Rb₃ZnF₆ (P-1, #2) was studied in DFT-PBEsol, where its calculated band-gap energy equals 0.00 eV.